Calculated properties

When Cd1 Mg3 O5 Zn1 (Cm) is calculated with PBE+D4 (remark: doubtful), the hole mass (harmonic mean over directions) is 2.101 m_e.
As measured, bulk MgBr2 (P-3m1) has a band gap of 8.2 eV. We ran PBE+D3 on an isolated sheet of CdI2-type MgBr2 (1-layer) and found that its theoretical band gap is 5.13 eV.
We ran revPBE on a slab cut parallel to the (11-20) plane of La1 Sr1 (roughly 12 angstroms thick) and found that its work function is 1.22 eV.
We ran PET-OMat-S (machine-learned potential) on a tin atom occupying a gallium lattice site (Sn(Ga)) in ordered Ga0.25Al0.75N (P-42m) (1-in-4 doping, with -3% equibiaxial strain parallel to (001)) and found that its substitution energy is 2.37 eV.
When a (110)-oriented ordered Ta0.5Nb0.5Ru surface (P4/mmm) (4.3 Å thick) is calculated with DFT-PBEsol, the surface energy is 2.58 J/m2.
We ran DFT-PBE on a tungsten atom occupying a titanium lattice site (W(Ti)) in ordered Zr0.5Ti0.5N (R-3m) (1/7 substitution) and found that its lattice constant a is 3.139 Å, its lattice constant c is 15.26 Å, its mean distance from the doped site to its 6 nearest neighbours is 2.197 Å and its change in volume per atom is 0.067 %.
When Ge2 Pt1 (Pnnm) is calculated with DFT-PBEsol, the formation energy is -0.38 eV/atom.
When a (111)-oriented L12 Ni3Mn surface (8.1 Å thick) is calculated with DFT-PBEsol, the mean distance to the nearest neighbour is 2.446 Å, the distance between the film's outermost nuclei is 6.188 Å and the shortest distance between two atoms is 2.440 Å.
We ran DFT-PBEsol on Cu1 O6 Pb2 Te1 (I4/m) and found that its largest spin moment on one atom is 0.586 μB.
We ran DFT (LDA) on a slab cut parallel to the (110) plane of Au1 La1 (~10 Å thick, outermost La replaced by Y) and found that its density of states within about 0.2 eV of the Fermi level is 0.817 states/eV per atom.
We ran HSEsol on O7 Sb2 Si1 (P63/m) and found that its theoretical band gap is 3.67 eV.
When an isolated sheet of Bi4 Sb2 Te9 (C2/m) (1-layer) is calculated with PBE+D3(BJ), the formation energy is -0.10 eV/atom.